Hg1 Pb3 S1 Se3 (Cm) by DFT (LDA) → electron band mass 0.27 mₑ
tin titanium platinum selenide (SnTiPtSe6) (P-31c) by rSCAN (remark: doubtful: it includes the strain energy of another functional's geometry) → formation energy from the elements -0.7 eV atom⁻¹